First-principles data

Formula; System; Functional; Remark; Shift of the valence band maximum on doping, referenced to the host atomic cores [eV]; Unfolded spectral weight of the valence band maximum [%]; VBM weight on P [%]; Shift of the conduction band minimum on doping, referenced to the host atomic cores [eV]; Unfolded spectral weight of the conduction band minimum [%]; Proportion of the CBM wavefunction residing on P [%]
4H polytype of SiC (P6₃mc) in which phosphorus occupies 1.56% of the carbon sites (7.6×10²⁰ dopants per cm³); neutral impurity under periodic boundary conditions, hexagonal-layer site surrounded by 4 Si, site-symmetry group 3m, cell held at the undoped r2SCAN lattice, without spin-orbit coupling; TASK on r2SCAN geometries; "not checked against measurements; another form is close in energy, and other methods may prefer it"; -0.001; 98; 2.4; -0.102; 96; 2.0